First-principles data

Crystal; Space group; Method; Result
Ba2CaRuO6; Fm-3m; r2SCAN; mean spins with what they induce (Ru) 1.98 μB
V2Co3Ga; Cmmm; r2SCAN; resistivity times mean free path along worst axis 135 ×10⁻¹⁶ Ω m²
MgFeIr6; P4/mmm; r2SCAN; largest spin moment within a sphere 3.21 μB
Pb3Zr2TiO9; P3m1; r2SCAN; "mean Bader charge (Pb) 1.39 e; mean Bader charge (Zr) 2.65 e; mean Bader charge (Ti) 2.35 e; mean Bader charge (O) -1.31 e"
Ca2Mg5Ag4; Fmmm; r2SCAN; computed band gap 0.00 eV
MgBeSn2As4; I-4; r2SCAN+rVV10; mean electron mass 0.20 m_e
C9H5BrO2; P21; r2SCAN+rVV10 shifted to the HSE06 gap; "refractive index at 589 nm (along a) 1.73; refractive index at 589 nm (along b) 2.02; refractive index at 589 nm (perpendicular to the ab plane) 2.11"
MgAu6Zn6; P6/mmm; r2SCAN; "mean Bader charge (Mg) 1.65 e; mean Bader charge (Au) -0.71 e; mean Bader charge (Zn) 0.44 e"
La2SnF8; C2/m; r2SCAN; "field gradient Vzz (La) 6.65 ×10²¹ V/m²; field gradient's asymmetry (La) 0.35; quadrupole coupling size (La) 33.1 MHz; highest NQR line (La) 7.01 MHz; field gradient Vzz (Sn) 6.01 ×10²¹ V/m²; field gradient's asymmetry (Sn) 0.36"
Cu8Se5S; F-43m; r2SCAN; density 6.06 g/cm³
Sr2Zn4InGa3; P-4m2; r2SCAN; "shear modulus 36.5 GPa; Young's modulus 90.3 GPa; Poisson ratio 0.24; density 6.01 g/cm³; hydrostatic bulk modulus 56.9 GPa; universal anisotropy index 0.23"
C2H3ClCuN; Pnma; r2SCAN+rVV10; "quadrupole coupling size (N) 2.41 MHz; highest NQR line (N) 1.82 MHz; field gradient Vzz (Cl) -3.93 ×10²¹ V/m²; field gradient's asymmetry (Cl) 0.47; quadrupole coupling size (Cl) 7.76 MHz; highest NQR line (Cl) 4.02 MHz"
YCuGa; P63/mmc; r2SCAN; "colour CIELAB (L*) 78; colour CIELAB (a*) -1; colour CIELAB (b*) 29; colour CIELAB (C*) 29"
Ti3Mn2Au; P4/mmm; r2SCAN; "unscreened plasma energy of free electrons 3.94 eV; least unscreened plasma energy over polarisations 1.80 eV; lowest plasmon 13.98 eV; plasmonic quality −ε1/ε2 at 633 nm 0.15; sunlight absorbed by an opaque piece 41 %; daylight through a 10 nm film 32 %"
MnNi4Ga; C2/m; r2SCAN; "electrons per atom (filled shells, Mn 3d) 5.6; band centre from the Fermi level (filled shells, Mn 3d) -2.86 eV; electrons per atom (filled shells, Ni 3d) 8.9; band centre from the Fermi level (filled shells, Ni 3d) -1.84 eV; electrons per atom (filled shells, Ga 4s) 1.3; band centre from the Fermi level (filled shells, Ga 4s) -7.80 eV"
NaCd2InO4; I-42m; r2SCAN; "hole mass (in the ab plane) 2.0 m_e; hole mass (along c) 2.3 m_e"
NaAg2Cl5; Cmcm; r2SCAN+rVV10; "electron density of states mass 6.4 m_e; effective density of conduction states at 300 K 4e+20 per cm³; distance to the next conduction band of its spin 0.00 eV; hole mass 1.8 m_e; hole density of states mass 4.2 m_e; effective density of valence states at 300 K 2.2e+20 per cm³"
MnNi6Al; P4/mmm; r2SCAN; "mean Bader charge (Mn) 0.69 e; mean Bader charge (Ni) -0.45 e; mean Bader charge (Al) 2.04 e"
Pd6GaAl5; Immm; r2SCAN; "states at the Fermi level per eV per atom of its element (Pd 4d) 0.20; states at the Fermi level per eV per atom of its element (Ga 4s) 0.072; states at the Fermi level per eV per atom of its element (Ga 4p) 0.31; states at the Fermi level per eV per atom of its element (Al 3p) 0.29"
LiLa2WO6; P21/c; r2SCAN+U; distance to the next valence band of its spin 2.41 eV
C11H6O4; P-1; r2SCAN+rVV10; "bulk over shear modulus 2.27; longitudinal sound speed 3.82 km/s; transverse sound speed 2.01 km/s; mean sound speed 2.25 km/s; Debye temperature 317 K; minimum lattice thermal conductivity 0.97 W/(m K)"
C15H13NO5; P1; r2SCAN+rVV10; electron mass (along b) 7.4 m_e
Sr2AgAu2; Immm; r2SCAN; volume 26.6 Å³/atom
CuTeSe4; P2/c; r2SCAN+rVV10; "electrons per atom (filled shells, Se 4p) 4.3; band centre from the Fermi level (filled shells, Se 4p) -3.43 eV"